DFT results

Zinc-site calcium in tetragonal MgZnSe2 (#115) (an ordered alloy, with the pure elements as reservoirs) was studied in r2SCAN+rVV10 with HSE06 band edges (remark: not converged with the cell's size; not checked against measurements), where its E_form (EF at midgap) equals -1.98 eV and its stable charge state q at midgap EF equals 0.00 e.
Within hybrid DFT (HSE06), molybdenum-site potassium in hexagonal MoTe2 (with the pure elements as reservoirs) (remark: a hybrid suits this metal reservoir poorly; not checked against measurements) is found to have an E_form (EF at midgap) of 4.25 eV, a stable charge state q at midgap EF of -1 e, a defect formation energy of the 0 charge state for EF at the valence band edge of 4.66 eV, a defect formation energy of the -1 charge state for EF at the valence band edge of 4.86 eV and a defect formation energy of the -2 charge state for EF at the valence band edge of 5.54 eV.
Within r2SCAN with HSE06 band edges, Rh on Hf's site in HfZrO4 (P-1) (an ordered alloy, with the pure elements as reservoirs) (remark: not checked against measurements) is found to have an E_form (EF at midgap) of 9.53 eV and a stable charge state q at midgap EF of -1 e.
Within rev-vdW-DF2 with HSE06 band edges, arsenic-site iodine in luzonite Ga3AlAs4 (an ordered alloy, with the pure elements as reservoirs) (remark: not checked against measurements) is found to have an E_form (EF at midgap) of 1.84 eV and a stable charge state q at midgap EF of 2 e.
Titanium at an interstitial site in zinc-blende CdTe (#216) (with the pure elements as reservoirs) was studied in rev-vdW-DF2 with HSE06 band edges (remark: a lower state may be missing; not checked against measurements), where its E_form (EF at midgap) equals 1.25 eV and its stable charge state q at midgap EF equals 2 e.
Within rev-vdW-DF2 with HSE06 band edges, cadmium-site copper in cubic Mg3CdTe4 (#215) (an ordered alloy, with the pure elements as reservoirs) (remark: not checked against measurements) is found to have an E_form (EF at midgap) of 1.15 eV and a stable charge state q at midgap EF of -1 e.
Within r2SCAN with HSE06 band edges, aluminum-site silver in cubic Ga7AlAs8 (#216) (an ordered alloy, with the pure elements as reservoirs) (remark: not checked against measurements) is found to have an E_form (EF at midgap) of 2.55 eV and a stable charge state q at midgap EF of -1 e.
Within r2SCAN with HSE06 band edges, Ir on Cu's site in Cu2O (Pn-3m) (with the pure elements as reservoirs) (remark: not checked against measurements) is found to have an E_form (EF at midgap) of 2.19 eV and a stable charge state q at midgap EF of 0.00 e.
Magnesium-site gallium in cubic MgZn3Se4 (#215) (an ordered alloy, with the pure elements as reservoirs) was studied in r2SCAN with HSE06 band edges (remark: not checked against measurements), where its E_form (EF at midgap) equals 1.38 eV and its stable charge state q at midgap EF equals 1 e.
Boron-site cadmium in c-BP (with the pure elements as reservoirs) was studied in rev-vdW-DF2 with HSE06 band edges (remark: not converged with the cell's size; not checked against measurements), where its E_form (EF at midgap) equals 5.28 eV and its stable charge state q at midgap EF equals -1 e.
Cadmium-site lead in greenockite (CdS) (with the pure elements as reservoirs) was studied in r2SCAN+rVV10 with HSE06 band edges (remark: not checked against measurements), where its E_form (EF at midgap) equals 1.08 eV and its stable charge state q at midgap EF equals 0.00 e.
Boron-site lithium in zinc-blende BAs (with the pure elements as reservoirs) was studied in hybrid DFT (HSE06) (remark: not checked against measurements), where its E_form (EF at midgap) equals 2.11 eV, its stable charge state q at midgap EF equals -2 e, its defect formation energy of the +1 charge state for EF at the valence band edge equals 2.40 eV, its defect formation energy of the -1 charge state for EF at the valence band edge equals 3.09 eV and its defect formation energy of the -2 charge state for EF at the valence band edge equals 3.94 eV.
Tantalum-site palladium in LiNbO3-type LiTaO3 (with the pure elements as reservoirs) was studied in rev-vdW-DF2 with HSE06 band edges (remark: not checked against measurements), where its E_form (EF at midgap) equals 9.62 eV and its stable charge state q at midgap EF equals -1 e.
Within hybrid DFT (HSE06), zinc-site arsenic in sphalerite (ZnS) (with the pure elements as reservoirs) (remark: not checked against measurements) is found to have an E_form (EF at midgap) of 3.74 eV, a stable charge state q at midgap EF of 1 e, a defect formation energy of the +3 charge state for EF at the valence band edge of 1.50 eV, a defect formation energy of the +2 charge state for EF at the valence band edge of 1.67 eV, a defect formation energy of the +1 charge state for EF at the valence band edge of 2.05 eV and a defect formation energy of the 0 charge state for EF at the valence band edge of 4.05 eV.
Silver at an interstitial site in rhombohedral InSe (with the pure elements as reservoirs) was studied in hybrid DFT (HSE06) (remark: a lower state may be missing; not checked against measurements), where its E_form (EF at midgap) equals 0.73 eV, its stable charge state q at midgap EF equals 1 e and its defect formation energy of the +1 charge state for EF at the valence band edge equals 0.16 eV.
Aluminum at an interstitial site in monoclinic As2Se3 (#12) (with the pure elements as reservoirs) was studied in hybrid DFT (HSE06) (remark: a lower state may be missing; not checked against measurements), where its E_form (EF at midgap) equals -1.05 eV, its stable charge state q at midgap EF equals 1 e, its defect formation energy of the +3 charge state for EF at the valence band edge equals -2.01 eV and its defect formation energy of the +1 charge state for EF at the valence band edge equals -1.56 eV.
Within hybrid DFT (HSE06), chlorine at an interstitial site in C-type La2O3 (with the pure elements as reservoirs) (remark: a lower state may be missing; the guest may have taken a host atom's site; not checked against measurements) is found to have an E_form (EF at midgap) of 0.29 eV, a stable charge state q at midgap EF of -1 e and a defect formation energy of the -1 charge state for EF at the valence band edge of 2.76 eV.
Platinum at an interstitial site in tetragonal InAlP2 (#115) (with the pure elements as reservoirs) was studied in hybrid DFT (HSE06) (remark: a lower state may be missing; a hybrid suits this metal reservoir poorly; not checked against measurements), where its E_form (EF at midgap) equals 1.00 eV, its stable charge state q at midgap EF equals 0.00 e, its defect formation energy of the +1 charge state for EF at the valence band edge equals 0.52 eV and its defect formation energy of the 0 charge state for EF at the valence band edge equals 1.00 eV.
Silicon-site scandium in zircon (ZrSiO4) (with the pure elements as reservoirs) was studied in r2SCAN with HSE06 band edges (remark: not converged with the cell's size; not checked against measurements), where its E_form (EF at midgap) equals 1.19 eV and its stable charge state q at midgap EF equals -1 e.
Within hybrid DFT (HSE06), germanium-site gold in triclinic Ge4SeS3 (#2) (an ordered alloy, on the 2i site with 2 S + 1 Se neighbours at a mean 2.48 Å, with the pure elements as reservoirs) (remark: not checked against measurements) is found to have an E_form (EF at midgap) of 0.75 eV, a stable charge state q at midgap EF of -1 e, a defect formation energy of the +1 charge state for EF at the valence band edge of 1.27 eV, a defect formation energy of the 0 charge state for EF at the valence band edge of 1.35 eV, a defect formation energy of the -1 charge state for EF at the valence band edge of 1.57 eV and a defect formation energy of the -3 charge state for EF at the valence band edge of 4.07 eV.
Pd on C's site in Si2CN4 (Aea2) (with the pure elements as reservoirs) was studied in rev-vdW-DF2 with HSE06 band edges (remark: not converged with the cell's size; not checked against measurements), where its E_form (EF at midgap) equals 5.77 eV and its stable charge state q at midgap EF equals -1 e.
Zinc-site cerium in orthorhombic MgZnO2 (#26) (an ordered alloy, with the pure elements as reservoirs) was studied in rev-vdW-DF2 with HSE06 band edges (remark: an unsure finite-size correction; not checked against measurements), where its E_form (EF at midgap) equals -3.76 eV and its stable charge state q at midgap EF equals 2 e.
Nitrogen-site selenium in monoclinic InAl7N8 (#8) (an ordered alloy, on the 2a site with 4 Al neighbours at a mean 1.94 Å, with the pure elements as reservoirs) was studied in r2SCAN with HSE06 band edges (remark: not converged with the cell's size; not checked against measurements), where its E_form (EF at midgap) equals 2.05 eV and its stable charge state q at midgap EF equals 1 e.
Lithium at an interstitial site in cubic Ga3AlP4 (#215) (an ordered alloy, with the pure elements as reservoirs) was studied in rev-vdW-DF2 with HSE06 band edges (remark: a lower state may be missing; not checked against measurements), where its E_form (EF at midgap) equals -0.21 eV and its stable charge state q at midgap EF equals 1 e.
Sr on Pb's site in tetragonal PbTiO3 (P4mm) (with the pure elements as reservoirs) was studied in r2SCAN with HSE06 band edges (remark: not checked against measurements), where its E_form (EF at midgap) equals -4.41 eV and its stable charge state q at midgap EF equals 0.00 e.
Within hybrid DFT (HSE06), tin-site phosphorus in tetragonal Zn2SnO4 (#91) (with the pure elements as reservoirs) (remark: not checked against measurements) is found to have an E_form (EF at midgap) of -1.27 eV, a stable charge state q at midgap EF of 1 e and a defect formation energy of the +1 charge state for EF at the valence band edge of -2.92 eV.
Aluminum-site tungsten in rhombohedral perovskite LaAlO3 (with the pure elements as reservoirs) was studied in r2SCAN with HSE06 band edges (remark: not checked against measurements), where its E_form (EF at midgap) equals 3.37 eV and its stable charge state q at midgap EF equals 3 e.
Magnesium-site platinum in cubic MgZn7Se8 (#216) (an ordered alloy, with the pure elements as reservoirs) was studied in hybrid DFT (HSE06) (remark: a hybrid suits this metal reservoir poorly; not checked against measurements), where its E_form (EF at midgap) equals 3.78 eV, its stable charge state q at midgap EF equals 0.00 e, its defect formation energy of the +1 charge state for EF at the valence band edge equals 3.07 eV, its defect formation energy of the 0 charge state for EF at the valence band edge equals 3.78 eV, its defect formation energy of the -1 charge state for EF at the valence band edge equals 5.51 eV and its defect formation energy of the -2 charge state for EF at the valence band edge equals 8.00 eV.
Within rev-vdW-DF2 with HSE06 band edges, chromium at an interstitial site in Aurivillius-phase SrBi2Ta2O9 (#36) (with the pure elements as reservoirs) (remark: a lower state may be missing; not checked against measurements) is found to have an E_form (EF at midgap) of -2.29 eV and a stable charge state q at midgap EF of 5 e.
Interstitial Co in InAl3P4 (P-43m) (an ordered alloy, with the pure elements as reservoirs) was studied in hybrid DFT (HSE06) (remark: a lower state may be missing; a hybrid suits this metal reservoir poorly; not checked against measurements), where its E_form (EF at midgap) equals 0.93 eV, its stable charge state q at midgap EF equals 1 e, its defect formation energy of the +2 charge state for EF at the valence band edge equals -0.81 eV, its defect formation energy of the +1 charge state for EF at the valence band edge equals -0.27 eV and its defect formation energy of the 0 charge state for EF at the valence band edge equals 1.67 eV.
Gallium-site carbon in cubic GaAl3P4 (#215) (an ordered alloy, with the pure elements as reservoirs) was studied in hybrid DFT (HSE06) (remark: not checked against measurements), where its E_form (EF at midgap) equals 4.62 eV, its stable charge state q at midgap EF equals 1 e, its defect formation energy of the +1 charge state for EF at the valence band edge equals 3.47 eV and its defect formation energy of the -1 charge state for EF at the valence band edge equals 6.95 eV.
Within r2SCAN with HSE06 band edges, phosphorus at an interstitial site in monoclinic ScAl7N8 (#8) (an ordered alloy, with the pure elements as reservoirs) (remark: a lower state may be missing; not checked against measurements) is found to have an E_form (EF at midgap) of 5.79 eV and a stable charge state q at midgap EF of 0.00 e.